DFT results

| crystal | space group | case | theory | remark | result |
|---|---|---|---|---|---|
| interstitial H in amorphous In-Ga-Zn oxide (In:Ga:Zn = 5:1:3) | - | mean over sites, Fermi level at the conduction band minimum, against ½H2 | HSE06 (relaxed in HSE06) | a learned potential made the glass; not checked against measurements; some of its traps are shallow in r2SCAN, and may ionise in a larger cell | formation energy (charge -1) 0.81 eV |
| precomplex for the vapor-phase addition of WCl5 to cyclic OSiH2OSiH2 forming W(OSiH2OSiH2Cl)Cl4 | - | doublet; second reactant: a molecular model of a siloxane ring of two Si; surface modeled: silica | ωB97X-D3(BJ) | - | Si-Cl distance (bond that the reaction forms) 3.12 Å; Si-Cl Mayer bond order (bond that the reaction forms) 0.10 |
| baddeleyite-type hafnium oxide | - | Si_Hf–N_i center, charge 0, spin 1/2, about C1 symmetry, nucleus: Hf with 7 O at 2.00 to 2.19 Å, 3.07 Å from the atom with the most spin | r2SCAN on HSE06 geometries | this charge is never the stable one | net spin on the atom (in its Voronoi cell) 0.009 electrons |
| T-phase (P4mm) PbZr0.5Ti0.5O3 (001) layer between two grounded Pt (001) contacts | - | 17 cation planes thick, ending in PbO, ordered alloy, fcc Pt strained to fit the film, abrupt single-domain model | r2SCAN+rVV10 | not checked against measurements | lower principal strain of the electrode to fit the film (positive if tensile) 1.3 %; higher principal strain of the electrode to fit the film (positive if tensile) 1.3 % |
| reaction Ti(CH3)(Cp)* → Ti(Cp)* + CH3* on Si-terminated C49-TiSi2(021) (axes a < c < b) | - | - | harmonic transition-state theory on optB88-vdW//rev-vdW-DF2 | the same calculation in rev-vdW-DF2 missed its lab check on barriers | log10 of the forward rate constant in s⁻¹ (200 °C) 9.5; log10 of the forward rate constant in s⁻¹ (300 °C) 10.1; log10 of the forward rate constant in s⁻¹ (400 °C) 10.5; log10 of the backward rate constant in s⁻¹ (300 °C, per site at unit coverages) -1.0 |
| gas-phase ion-pair formation e⁻ + GaH2(SMe) → GaH2⁺ + SMe⁻ + e⁻ | - | - | ωB97M-V//ωB97X-D3(BJ) | not checked against measurements | thermochemical threshold energy at 0 K 8.68 eV |
| the reaction Ni(iPr-amd)2* → Ni(iPr-amd)* + iPr-amd* on Si-terminated NiSi2(111) | - | iPr-amd: N,N'-diisopropylacetamidinate | optB88-vdW//rev-vdW-DF2 | this method puts whole depositions too far uphill | reaction energy (each species adsorbed separately) -1.70 eV |
| bare W(110) | - | reaction Hf(NMe2)4 → C8H23HfN4* + H* (by C-H scission; Hf(NMe2)4 = tetrakis(dimethylamido)hafnium) at a full inhibitor layer of 1,2-ethanedithiol (bound by ethanedithiol → C2H4* + 2 S* + H2; 2.0 per nm²), less one molecule per cell,, 1.48 nm² cell | r2SCAN+rVV10 | - | Bader charge of the reacting C atom at the transition state 0.56 e; Bader charge of the reacting H atom at the transition state -0.28 e |
| monoclinic (P21/c) HfO2 with Si on 6.25% of the cation sites and uncompensated vacancies on 1.56% of the O sites | - | stress-free, one quasi-random Hf30Si2O63 cell | r2SCAN meta-GGA | not checked against measurements | energy relative to the polar Pca21 phase -64.0 meV per formula unit |
| amorphous In-Zn oxide (In:Zn = 1:3) | - | Zn atom (bonded to 4 O; 2.92 Å from the defect) at an O vacancy (charge +2; the missing O was bonded to 4 In; nearest metals In at 2.2 Å, In at 2.5 Å, In at 2.6 Å, In at 2.6 Å and Zn at 2.9 Å) | r2SCAN meta-GGA | not checked against measurements; a learned potential made the glass; without the cell's charged background, about 0.2 eV higher per unit of positive charge; with the core hole its sign may differ | initial-state Zn 1s binding-energy shift (relative to its element's mean in the defect-free film) 0.36 eV; initial-state Zn 1s binding-energy shift (relative to the same atom without the defect) 0.11 eV |
| Mo3Al | Pm-3n | off-center C_Al | RPBE + defect scattering theory | not checked against measurements; another form has nearly the same energy | residual resistivity in the dilute limit 14.2 μΩ cm per at.% |
| amorphous Si3N4 with 4.3 NH2 and 4.3 NH per nm² | - | reaction C2H3O2* + H2O → AcOH + OH* at a full inhibitor layer of acetic acid (bound by AcOH + NH2* → C2H3O2* + NH3; 4.3 per nm²), 1.16 nm² cell | HSE06-D3(BJ)//r2SCAN+rVV10 | r2SCAN+rVV10 missed its lab check on layers' densities and losses; its edge-sharing tetrahedra may be unusually reactive; one patch of a glass that a learned potential made; the saddle covers only part of the step; the slab has a lower form; the top comes before the co-reactant splits | activation barrier (from the adsorbed state) 0.98 eV; transition-state energy (relative to the separated reactants) 0.41 eV |
| aqueous half-reaction [FeCl3(H2O)3] + e⁻ ⇌ [FeCl3(H2O)2]⁻ + H2O | - | - | r2SCAN-D4/SMD//B3LYP-D4 with no outer waters and a literature proton hydration energy | the same calculation in ωB97M-V/SMD missed its lab check; the method's mean absolute error on like measurements is 0.26 V | standard reduction potential vs SHE 0.13 V |
| HfZrO4 (HZO) | Pc | Ga_Hf–V_O center, ordered phase of the alloy, minimum-energy defect configuration at each q | r2SCAN meta-GGA | one charge would lose its carrier to a band; not checked against measurements | transition level above valence band (+2/+1) -0.15 eV; pressure coefficient of the transition level's height above the valence band (+2/+1) -1 meV/GPa; pressure coefficient of the transition level's depth below the conduction band (+2/+1) 14 meV/GPa |
| gaseous GeMe3(NMe2)⁺ | - | doublet, cation of: (dimethylamino)trimethylgermane | ωB97X-D3(BJ) | - | Hirshfeld charge on the Ge atom 0.50 e; Hirshfeld charge on each methyl ligand 0.00 e; Hirshfeld charge on the dimethylamido ligand 0.50 e; Hirshfeld spin population on the Ge atom 0.02; Hirshfeld spin population on each methyl ligand 0.02; Hirshfeld spin population on the dimethylamido ligand 0.94 |
| amorphous oxide with a metal composition of In:Ga:Zn = 1:3:2 | - | O atom (neighbours Ga at 1.81 Å (which has 4 O), In at 2.11 Å (5 O), In at 2.24 Å (6 O)), quenched sample no. 4, free of defects, convolved with a 1 eV broadening function, energies calibrated on the observed peak of ZnO | r2SCAN with a full core hole | such values missed their lab check; a learned potential made the glass | onset of the O K-edge absorption (where the cross-section reaches 0.25 Mb) 531.27 eV; centroid of the O K-edge absorption (over 528 to 548 eV) 538.20 eV; peak energy of the O K-edge absorption (1st of 4 peaks) 533.6 eV; peak energy of the O K-edge absorption (2nd of 4 peaks) 536.7 eV; peak energy of the O K-edge absorption (3rd of 4 peaks) 539.3 eV; peak energy of the O K-edge absorption (4th of 4 peaks) 543.6 eV |